Simulation summary

crystal; case; functional; remark; breaking Ta-Br bond distance at the TS [Å]; total net Bader charge of the adsorbed species in the TS geometry [e]; zero-point vibrational energy correction to the forward reaction barrier [eV]
surface reaction TaBr5_ad → TaBr4_ad + Br_ad on Al-terminated Al3Ta(110) in the presence of 17.2 coadsorbed H per nm²; 1.4 nm² cell; rev-vdW-DF2; "the saddle has no imaginary mode on a rigid slab; the surface itself rearranges; the layer rearranges into a higher form than its reference, and a lower one may exist; the search may have missed a lower arrangement of the layer; may include a further rebuilding of the surface; the saddle is mainly another motion than the bond's breaking"; 2.83; -0.38; 0.00